DFT results

tetragonal MgY₂(110) slab (P4/mmm, #123), film 10.3 angstroms in thickness | DFT-r2SCAN | mean distance to the nearest neighbour: 3.271 Å | distance between the film's outermost nuclei: 7.974 Å | shortest distance between two atoms: 3.225 Å
tetragonal ScMo₂Al₄(101) slab (I4/mmm, #139), film 8.2 angstroms in thickness | DFT-HSE06 | density of states within about 0.2 eV of the Fermi level: 0.313 states/eV per atom
trigonal ordered Hf₀.₂₅Zr₁.₇₅N (P3m1, #156) | DFT-PBEsol | density of states within about 0.4 eV of the Fermi level: 0.781 states/eV per atom | highest zone-centre vibration of the computed cell: 512.3 cm⁻¹ | energy of mixing from Hf2N and Zr2N in the P-3m1 structure: -0.625 meV/atom
orthorhombic BeZnS₂(010) slab (Pmn2₁, #31), film 7.2 angstroms in thickness | DFT-PBEsol | ionization potential: 6.0 eV